Calculations on CrMnAl2(1 1 0) in P4mm (film thickness 10.2 Å) with r2SCAN yield a surface energy of 2.0 J/m².
With PBEsol, we obtain for Sc3CoCu2(0 1 0) in Cmmm (film thickness 20.2 Å) a surface energy of 1.4 J/m².